Calculated properties

At the G₀W₀@r²SCAN (with r²SCAN's spin-orbit coupling added) level, ordered Mg0.5Zn0.5S (No. 115) shows a computed least direct gap by G0W0 with spin-orbit coupling of 4.46 eV and a computed excess of the least direct gap over the band gap by G0W0 with spin-orbit coupling of 0.00 eV.